Computed values

Calculations on MoO2Cl2 adsorbed on a full inhibitor layer of iodoethane (bound by EtI + H* → C2H5* + HI; 4.5 per nm²), less one molecule per cell, on a-Al2O3 with a surface OH coverage of 7.2 per nm² (1.11 nm² cell, gas at 10 Pa) with transition-state theory on rev-vdW-DF2//r2SCAN+rVV10 (remark: not checked against measurements; one patch of a glass that a learned potential made; the slab has a lower form; with estimated vibrations) yield a log10 θ_eq of the intact molecule at 400 °C, neglecting reactions of -7.5.
With transition-state theory on rev-vdW-DF2//r2SCAN+rVV10, we obtain for MoCl5 adsorbed on a full inhibitor layer of bis(dimethylamino)dimethylsilane (bound by SiMe2(NMe2)2 + H* → SiC4H12N* + C2H7N; 1.7 per nm²) on a-HfO2 with a surface OH coverage of 6.7 per nm² (1.19 nm² cell, gas at 10 Pa) (remark: not checked against measurements; one patch of a glass that a learned potential made; with estimated vibrations) a log10 θ_eq of the intact molecule at 400 °C, neglecting reactions of -9.2.